crystal, symmetry, case, theory, remark, result
Al4SiC4, P63mc, -, r2SCAN, -, maximum longitudinal piezoelectric modulus e 0.34 C/m²; longitudinal piezoelectric d constant maximised over direction 0.8 pC/N; maximum shear piezoelectric coefficient d 0.6 pC/N; absolute value of the hydrostatic piezoelectric charge coefficient 0.9 pC/N; highest longitudinal piezoelectric coefficient g 5.8 mV m/N; largest electromechanical coupling k_t² 0.2 %
IrSiSe, P21/c, -, r2SCAN, -, average LO phonon energy 45 meV
BiCrSbO6, P4_2nm, at 300 K, r2SCAN+U, -, third-order anharmonic force in classically sampled thermal configurations as a percent of the harmonic force 14; percentage contribution of four-phonon processes to the scattering of heat-carrying phonons 3; off-diagonal contribution to lattice thermal conductivity in percent 3
MgCr5Se8, F-43m, at 600 K, r2SCAN, -, ω at 50% κph accumulation (100 nm grains) 48 cm⁻¹; ω at 90% κph accumulation (100 nm grains) 119 cm⁻¹
Ba2CaAl2As4, C2/m, -, r2SCAN+rVV10, -, √⟨u²⟩ per Cartesian component for Ba at 0 K 0.041 Å; √⟨u²⟩ per Cartesian component for Ca at 0 K 0.052 Å; √⟨u²⟩ per Cartesian component for Al at 0 K 0.053 Å; √⟨u²⟩ per Cartesian component for As at 0 K 0.043 Å
Sr3TaAs3O, Pnma, at 300 K, r2SCAN+rVV10, -, lattice thermal conductivity 3.5 W/m-K; lattice thermal conductivity without isotope scattering 3.5 W/m-K; lattice thermal conductivity at a grain size of 100 nm 2.2 W/m-K; lattice thermal diffusivity (D_lat) 2.5 mm²/s; heat capacity at constant volume (Cv) 1.39 MJ/(m³ K); specific-heat-weighted anharmonic phonon linewidth in percent of frequency 1.2
TlBiSe2, R-3m, at 300 K, r2SCAN+rVV10, -, "lattice thermal conductivity κL of an individual 100 nm crystallite along the a axis 1.0 W/m-K; κL along b in a single 100 nm grain 1.0 W/m-K; single-grain lattice thermal conductivity κl (c axis, 100 nm grain) 0.73 W/m-K"
BiRhS, P213, -, r2SCAN, -, frequency of the most intense Raman mode 167 cm⁻¹; percent of the area under the Raman spectrum due to the strongest band 52; Raman efficiency of the strongest peak 93000 ×10⁻⁹ per cm per sr; Raman scattering efficiency integrated over the whole spectrum 180000 ×10⁻⁹ per cm per sr; average electronic dielectric constant 24.54
K2PdCl4, P4/mmm, electron transport, r2SCAN + SOC, -, maximum power factor divided by relaxation time at 300 K 8.5 ×10¹⁰ W/(m K² s); maximum power factor divided by relaxation time at 600 K 21 ×10¹⁰ W/(m K² s); maximum power factor divided by relaxation time at 900 K 28 ×10¹⁰ W/(m K² s)
AuIn3O6, P-1, at 300 K, r2SCAN, -, "lattice thermal conductivity κL of an individual 100 nm crystallite along the a axis 5.2 W/m-K; κL along b in a single 100 nm grain 5.2 W/m-K; single-grain lattice thermal conductivity κl (c axis, 100 nm grain) 4.0 W/m-K"
GaAlTe3, Cc, positive charge carriers (holes), r2SCAN + SOC, "The undoped crystal's own electrons and holes change the coefficient by 10 μV/K or more up to 10¹⁸ per cm³ at 900 K, and the second set's often at heavier doping and lower temperature too. Those values hang on the gap, and on giving electrons and holes the same relaxation time. r2SCAN usually makes a gap too narrow. HSE06 gives these bands a gap of 1.23 eV", absolute Seebeck coefficient S(T = 900 K) at doping level N = 1e+18 cm⁻³ 422 μV/K; absolute Seebeck coefficient S(T = 900 K) at doping level N = 1e+19 cm⁻³ 432 μV/K; absolute Seebeck coefficient S(T = 900 K) at doping level N = 1e+20 cm⁻³ 249 μV/K; absolute Seebeck coefficient S(T = 900 K) at doping level N = 1e+21 cm⁻³ 102 μV/K
CaIn2O4, Cmcm, -, r2SCAN, -, minimum In–O interatomic distance 2.09 Å; minimum Ca–O interatomic distance 2.29 Å
Rb2BaPt2(CN)8, P4/mmm, -, r2SCAN, -, rms vibrational amplitude of carbon in the c direction at 298 K 0.166 Å; 298 K rms displacement ⟨u_⊥c²⟩^(1/2) of carbon atoms 0.146 Å; rms vibrational amplitude of nitrogen in the c direction at 298 K 0.208 Å; 298 K rms displacement ⟨u_⊥c²⟩^(1/2) of nitrogen atoms 0.183 Å
Sc2Fe3Si, P63/mmc, -, r2SCAN, -, √⟨u²⟩ per Cartesian component for Sc at 298 K 0.071 Å; √⟨u²⟩ per Cartesian component for Fe at 298 K 0.064 Å; √⟨u²⟩ per Cartesian component for Si at 298 K 0.070 Å
CoRu3, P-6m2, "Co 2p photoelectron line, reference: CoTe2, in space group 164", r2SCAN, -, Fermi-referenced EB 778.29 eV; core-level binding energy shift 0.23 eV; core-level shift excluding final-state screening 0.86 eV; screening contribution to ΔEB -0.63 eV
Bi2In4S9, P2_1/m, "Bi 4f photoelectron line, reference: bismuth, in space group 166", r2SCAN, -, core-level-to-VBM binding energy difference 157.37 eV; core-level binding energy shift 0.37 eV; core-level shift excluding final-state screening -0.22 eV; screening contribution to ΔEB 0.59 eV